- AlB2-type ZrB₂: PBEsol electronic density of states near the Fermi level (within about 0.2 eV) 0.109 states/eV per atom
- SnGe (P-6m2): PBEsol electronic density of states near the Fermi level (within about 0.2 eV) 0.051 states/eV per atom
- tetragonal Ni₂PdSi₂ (I4/mmm, #139), at 4 GPa: PBEsol electronic density of states near the Fermi level (within about 0.2 eV) 0.585 states/eV per atom
- Mn3CoGa4 (P4/mmm): PBEsol electronic density of states near the Fermi level (within about 0.2 eV) 0.449 states/eV per atom, spin polarisation near the Fermi level -23.76 %, largest atomic spin magnetic moment 2.451 μB, magnetocrystalline anisotropy energy E_MCA (positive favors an easy axis) 0.146 meV per atom, E_MCA/V (easy axis positive) 1.877 MJ/m³, orbital moment of the most magnetic element 0.023 μB
- tetragonal AgCo₈ (I4/mmm, #139): PBEsol electronic density of states near the Fermi level (within about 0.2 eV) 0.980 states/eV per atom, spin polarisation near the Fermi level -67.90 %, largest atomic spin magnetic moment 1.634 μB
- rhombohedral NbCrO₃ (R3̄c, #167): r2SCAN electronic density of states near the Fermi level (within about 0.2 eV) 0.456 states/eV per atom, spin polarisation near the Fermi level 92.47 %, largest atomic spin magnetic moment 3.981 μB
- cubic PdRuAs (F4̄3m, #216): PBEsol electronic density of states near the Fermi level (within about 0.2 eV) 0.446 states/eV per atom, average electron speed at the Fermi level 6.446 10⁵ m/s, Hill-averaged shear modulus G_H 77.86 GPa, VRH-averaged elastic modulus E 206.9 GPa, C11 346.1 GPa, C12 129.6 GPa
- AuCd-type PtMo, +1% uniaxial strain along [100], other dimensions held: r2SCAN electronic density of states near the Fermi level (within about 0.2 eV) 0.666 states/eV per atom, average electron speed at the Fermi level 4.001 10⁵ m/s, energy difference ΔE with respect to the unstrained lattice 2.705 meV per atom, uniaxial stress (tension positive) 5.623 GPa
- orthorhombic Ga₅Ir₂Ba (Immm, #71): r2SCAN electronic density of states near the Fermi level (within about 0.2 eV) 0.397 states/eV per atom, Hill-averaged shear modulus G_H 34.68 GPa, VRH-averaged elastic modulus E 82.71 GPa, Poisson's ratio from the Hill-averaged bulk and shear moduli 0.192, polycrystalline longitudinal sound velocity 3.222 km s⁻¹, transverse wave speed c_T in a polycrystalline solid 1.989 km s⁻¹
- hexagonal Pt₃C (P6₃22, #182): vdW-DF2 electronic density of states near the Fermi level (within about 0.2 eV) 0.607 states/eV per atom
- tetragonal Mg₂SrBaSi₂ (P4mm, #99), -3.6% uniaxial strain along [100], other dimensions held: LDA electronic density of states near the Fermi level (within about 0.2 eV) 0.107 states/eV per atom, energy difference ΔE with respect to the unstrained lattice 10.20 meV per atom, uniaxial stress (tension positive) -3.622 GPa
- BaAlBr6 (Fm-3m), at 6 GPa: AM05 electronic density of states near the Fermi level (within about 0.2 eV) 0.963 states/eV per atom